Calculated properties

| Crystal | System | Functional | Remark | Result |
|---|---|---|---|---|
| gaseous Ti(SiH3)(OMe)3 | name: trimethoxo(silyl)titanium | r2SCAN-D4//ωB97X-D3(BJ) | not checked against measurements | vertical ionization energy 8.16 eV; IE_ad (rearranged cation structure) 6.53 eV; adiabatic electron affinity (AEA) 0.65 eV; vertical photodetachment energy of the anion 1.33 eV |
| gaseous Hacnac | name: 4-methylamino-3-penten-2-one | r2SCAN-D4//ωB97X-D3(BJ) | this method's mean absolute error is over its lab check's limit | vertical ionization energy 7.70 eV |
| gaseous IrO2I | name: iododioxoiridium | B2GP-PLYP-D3(BJ)//ωB97X-D3(BJ) | not checked against measurements | vertical ionization energy 9.54 eV; first adiabatic ionization energy 9.54 eV; adiabatic electron affinity (AEA) 2.29 eV |
| gaseous HfF(OH)3 | name: fluorotrihydroxohafnium | PBE0-D3(BJ)//ωB97X-D3(BJ) | not checked against measurements | vertical ionization energy 11.03 eV; first adiabatic ionization energy 10.70 eV |
| gaseous Rh(acac)(C2H4)2 | name: (acetylacetonato)bis(ethylene)rhodium | ωB97M-V//ωB97X-D3(BJ) | not checked against measurements | vertical ionization energy 7.37 eV; first adiabatic ionization energy 7.06 eV; adiabatic electron affinity (AEA) 0.35 eV |
| gaseous SCl2 | name: sulfur dichloride | B2GP-PLYP-D3(BJ)//ωB97X-D3(BJ) | not checked against measurements | vertical ionization energy 9.49 eV; vertical electron affinity (VEA) 0.33 eV; vertical photodetachment energy of the anion 3.68 eV |
| gaseous PhPO3H2 | name: phenylphosphonic acid | r2SCAN-D4//ωB97X-D3(BJ) | this method's mean absolute error is over its lab check's limit | vertical ionization energy 9.28 eV |
| gaseous TeCl(NMe2) | name: chloro(dimethylamido)tellurium | r2SCAN-D4//ωB97X-D3(BJ) | not checked against measurements | vertical ionization energy 8.07 eV; first adiabatic ionization energy 7.63 eV; vertical electron affinity (VEA) 0.30 eV; adiabatic electron affinity (AEA) 1.64 eV; vertical photodetachment energy of the anion 2.70 eV |
| gaseous TiCl4(OMe2) | name: tetrachloro(dimethyl ether)titanium | r2SCAN-D4//ωB97X-D3(BJ) | not checked against measurements | vertical ionization energy 10.04 eV; first adiabatic ionization energy 9.48 eV; vertical electron affinity (VEA) 1.76 eV; adiabatic electron affinity (AEA) 2.29 eV; vertical photodetachment energy of the anion 2.59 eV |
| gaseous GeMe3Cl | name: chlorotrimethylgermane | ωB97M-V//ωB97X-D3(BJ) | not checked against measurements | vertical ionization energy 10.29 eV; first adiabatic ionization energy 9.53 eV |
| gaseous AlClBr | name: bromochloroaluminium | B2GP-PLYP-D3(BJ)//ωB97X-D3(BJ) | not checked against measurements | vertical ionization energy 8.63 eV; vertical electron affinity (VEA) 1.80 eV; adiabatic electron affinity (AEA) 2.33 eV; vertical photodetachment energy of the anion 2.84 eV |
| gaseous [InCl3]2 | name: indium trichloride dimer | ωB97M-V//ωB97X-D3(BJ) | not checked against measurements | vertical ionization energy 11.82 eV; first adiabatic ionization energy 10.29 eV; vertical electron affinity (VEA) 1.24 eV; adiabatic electron affinity (AEA) 2.78 eV; vertical photodetachment energy of the anion 4.45 eV |
| gaseous ReO3Br | name: bromotrioxorhenium | r2SCAN-D4//ωB97X-D3(BJ) | not checked against measurements | vertical ionization energy 11.59 eV; first adiabatic ionization energy 11.59 eV; vertical electron affinity (VEA) 1.35 eV; adiabatic electron affinity (AEA) 1.82 eV; vertical photodetachment energy of the anion 2.37 eV |
| gaseous AlF3(OMe2) | name: (dimethyl ether)trifluoroaluminium | CCSD(T)//ωB97X-D3(BJ) | not checked against measurements | vertical ionization energy 12.70 eV; adiabatic ionisation potential (AIP) for forming the cation as weakly bound fragments 11.14 eV |
| gaseous BrNO | name: nitrosyl bromide | PBE0-D3(BJ)//ωB97X-D3(BJ) | not checked against measurements | vertical ionization energy 10.56 eV; first adiabatic ionization energy 10.03 eV; vertical electron affinity (VEA) 1.50 eV; adiabatic electron affinity (anion is a weakly bound complex of fragments) 2.25 eV |
| gaseous TaF5(SMe2) | name: (dimethyl sulfide)pentafluorotantalum | PBE0-D3(BJ)//ωB97X-D3(BJ) | not checked against measurements | vertical ionization energy 10.45 eV; adiabatic ionisation potential (AIP) for forming the cation as weakly bound fragments 9.07 eV; adiabatic electron affinity (AEA) 0.65 eV; vertical photodetachment energy of the anion 1.42 eV |
| gaseous Co(OAc)2 | name: bis(acetato)cobalt | PBE0-D3(BJ)//ωB97X-D3(BJ) | not checked against measurements | vertical ionization energy 9.34 eV; first adiabatic ionization energy 8.54 eV; vertical electron affinity (VEA) 0.19 eV; adiabatic electron affinity (rearranged anion) 0.99 eV; vertical electron detachment energy of the rearranged anion 2.19 eV |
| gaseous ZrMeF | name: fluoro(methyl)zirconium | PBE0-D3(BJ)//ωB97X-D3(BJ) | not checked against measurements; a ground state's spin is unsure | vertical ionization energy 6.87 eV; first adiabatic ionization energy 6.66 eV; vertical electron affinity (VEA) 0.69 eV; adiabatic electron affinity (AEA) 0.73 eV |
| gaseous AlH2(NH3) | name: amminedihydridoaluminium | ωB97M-V//ωB97X-D3(BJ) | not checked against measurements | vertical ionization energy 6.26 eV; first adiabatic ionization energy 5.37 eV; adiabatic electron affinity (anion is a weakly bound complex of fragments) 0.43 eV; vertical detachment energy (VDE) of the anion as a loosely bound fragment complex 1.58 eV |
| gaseous BCl2(AsH3) | name: (arsine)dichloroboron | CCSD(T)//ωB97X-D3(BJ) | not checked against measurements | vertical ionization energy 6.50 eV; first adiabatic ionization energy 5.94 eV; vertical electron affinity (VEA) 0.36 eV; adiabatic electron affinity (AEA) 1.29 eV; vertical photodetachment energy of the anion 2.21 eV |
| gaseous SiMe3(SMe) | name: (methanethiolato)trimethylsilane | CCSD(T)//ωB97X-D3(BJ) | not checked against measurements | vertical ionization energy 8.74 eV; first adiabatic ionization energy 8.44 eV |
| gaseous TaCl3Br2 | name: dibromotrichlorotantalum | r2SCAN-D4//ωB97X-D3(BJ) | not checked against measurements | vertical ionization energy 10.09 eV; IE_ad (rearranged cation structure) 9.36 eV; vertical electron affinity (VEA) 2.16 eV; adiabatic electron affinity (AEA) 2.44 eV; vertical photodetachment energy of the anion 2.64 eV |
| gaseous TaCl3(NH2) | name: amidotrichlorotantalum | CCSD(T)//ωB97X-D3(BJ) | not checked against measurements | vertical ionization energy 7.05 eV; first adiabatic ionization energy 6.71 eV; vertical electron affinity (VEA) 0.65 eV; adiabatic electron affinity (AEA) 1.49 eV; vertical photodetachment energy of the anion 2.24 eV |
| gaseous SnMe2(tBu) | name: (tert-butyl)dimethyltin | B2GP-PLYP-D3(BJ)//ωB97X-D3(BJ) | not checked against measurements | vertical ionization energy 6.93 eV; first adiabatic ionization energy 6.14 eV; vertical electron affinity (VEA) 1.04 eV; adiabatic electron affinity (AEA) 1.67 eV; vertical photodetachment energy of the anion 2.04 eV |
| gaseous TaF4Cl | name: chlorotetrafluorotantalum | PBE0-D3(BJ)//ωB97X-D3(BJ) | not checked against measurements | vertical ionization energy 12.87 eV; first adiabatic ionization energy 11.29 eV; vertical electron affinity (VEA) 0.88 eV; adiabatic electron affinity (AEA) 1.40 eV; vertical photodetachment energy of the anion 2.15 eV |
| gaseous InFBr | name: bromofluoroindium | PBE0-D3(BJ)//ωB97X-D3(BJ) | not checked against measurements | vertical ionization energy 9.30 eV; first adiabatic ionization energy 8.35 eV; vertical electron affinity (VEA) 2.64 eV; adiabatic electron affinity (AEA) 3.15 eV; vertical photodetachment energy of the anion 3.49 eV |
| gaseous ZnEt(OiPr) | name: ethyl(isopropoxo)zinc | r2SCAN-D4//ωB97X-D3(BJ) | not checked against measurements | vertical ionization energy 8.74 eV; first adiabatic ionization energy 8.52 eV |
| gaseous LaF2 | name: lanthanum difluoride | B2GP-PLYP-D3(BJ)//ωB97X-D3(BJ) | - | vertical ionization energy 5.83 eV |
| gaseous ScH2(NH2) | name: amidodihydridoscandium | ωB97M-V//ωB97X-D3(BJ) | not checked against measurements | vertical ionization energy 9.61 eV; IE_ad (rearranged cation structure) 6.87 eV; vertical electron affinity (VEA) 0.20 eV; adiabatic electron affinity (AEA) 0.46 eV; vertical photodetachment energy of the anion 0.62 eV |
| gaseous InMeI2 | name: diiodo(methyl)indium | CCSD(T)//ωB97X-D3(BJ) | not checked against measurements | vertical ionization energy 9.24 eV; first adiabatic ionization energy 8.88 eV; adiabatic electron affinity (AEA) 1.75 eV |
| gaseous Zn(EtCp)2 | name: bis(ethylcyclopentadienyl)zinc | ωB97M-V//ωB97X-D3(BJ) | not checked against measurements | vertical ionization energy 7.38 eV; first adiabatic ionization energy 7.02 eV; adiabatic electron affinity (rearranged anion) 0.38 eV; vertical electron detachment energy of the rearranged anion 1.88 eV |
| gaseous SiH2(CO) | name: carbonyldihydridosilicon | PBE0-D3(BJ)//ωB97X-D3(BJ) | not checked against measurements | vertical ionization energy 8.97 eV; first adiabatic ionization energy 8.45 eV; adiabatic electron affinity (AEA) 0.63 eV; vertical photodetachment energy of the anion 1.44 eV |